[PET-OMat-S (machine-learned potential)] tetragonal Mo3Cu2Al (P4/mmm, No. 123): volume = 14.3 Å³/atom
[DFT-r2SCAN] LuO2 (P-1): volume = 12.5 Å³/atom
[MS2] hexagonal SrRu2Ga3 (P6/mmm, No. 191): volume = 18.1 Å³/atom
[DFT-PBEsol] rhombohedral Sn3GeC2Pb2 (R3m, No. 160): volume = 23.1 Å³/atom
[SevenNet-l3i5+D3(BJ) (machine-learned potential)] Lu2CCl2 (R-3m), at 4.5 GPa: volume = 18.7 Å³/atom
[DFT-r2SCAN] tetragonal K2CdSnS4 (I-4, No. 82), at 2 GPa: volume = 26.7 Å³/atom
[SCAN+rVV10] MoNiCu (P-6m2): volume = 12.1 Å³/atom
[MS-PBEl] L12 CrNi3 (Pm-3m, No. 221), -1% axial strain in the [001] direction: volume = 10.9 Å³/atom